According to r²SCAN+rVV10, monoclinic KTbGeS$_4$ (P2$_1$) has an average Bader volume of K of 21.6 Å^3, an average Bader volume of Tb of 16.3 Å^3, an average Bader volume of Ge of 12.0 Å^3 and an average Bader volume of S of 31.1 Å^3.